Crystal & Symmetry & Case & Functional & Remark & Result \\
\hline
CsMo20Sb8P16 & P-6m2 & - & r²SCAN+rVV10 & - & weighted surface energy of the Wulff shape 0.59 J/m2; proportion of the equilibrium particle surface occupied by the dominant facet type 76 %; equilibrium morphology flatness 6.05; elongation of the Wulff shape 1; sphericity Ψ of the equilibrium particle shape 0.56; energy of formation of a 5 nm nanocrystal -0.362 eV per atom \\
Ca10In2O13 & P-1 & - & r²SCANh & - & computed E$_g$^dir 4.77 eV; density 4.04 g cm⁻³; decomposition energy ΔE$_d$ (compound minus competing phases) 35 meV/atom \\
NdS$_6$Tm$_3$ & #11 & - & r2SCAN & 4f moments left out & total magnetic moment per atom 0.00 μB/atom \\
rock salt BaS & - & - & the study of doping limits (r²SCAN, against HSE06's band edges) & - & p-type Fermi-level pinning energy above the valence-band maximum -0.07 eV; upper limit of the Fermi level under n-type doping, measured down from the CBM -1.53 eV; higher of the two doping limits, each measured into the gap from its band edge -0.07 eV \\
Hf$_3$Mg$_4$N$_{12}$Sc$_5$ & #12 & - & r2SCAN & - & total magnetic moment per atom 0.00 μB/atom \\
LaIrO3 & Pnma & - & r2SCAN & - & density 9.89 g cm⁻³; decomposition energy ΔE$_d$ (compound minus competing phases) 75 meV/atom; cohesive energy per atom 6.15 eV per atom \\
GaO$_3$Y & #62 & H interstitial defect & the study of a defect in DD-RSH-CAM (on r²SCAN+rVV10's structures) & - & DD-RSH-CAM donor ionization energy of interstitial hydrogen (level below E$_C$) 1.07 eV; defect acceptor level above the VBM (DD-RSH-CAM) 4.99 eV; DD-RSH-CAM energy separation between the deepest defect level and the nearer of the VBM and CBM 1.07 eV \\
Ca$_2$HfO$_6$Ti & #14 & - & r2SCAN & - & computed E$_g$^dir 2.71 eV \\